Computed values

Compound & Case & Method & Remark & Initial-state O 1s binding-energy shift (relative to its element's mean in the defect-free film) [eV] & Initial-state O 1s binding-energy shift (relative to the same atom without the defect) [eV] \\
\hline
amorphous In-Ga-O with In:Ga = 1:5 & O atom (bonded to 3 Ga; 2.70 Å from the defect) at an O vacancy with one H 3.0 Å away (charge -1; as H on metal; the missing O was bonded to 3 Ga; the metals nearest to the vacant site are Ga at 1.4 Å, Ga at 1.7 Å, Ga at 2.2 Å, Ga at 3.5 Å and Ga at 3.5 Å) & r2SCAN & not checked against measurements; a learned potential made the glass; metals trap two of the electrons, and in HSE06 such forms are almost never as stable as charge +1; includes a lasting rearrangement of the glass; without the cell's charged background, about 0.2 eV higher per unit of positive charge; with the core hole its sign may differ & 0.60 & -0.06 \\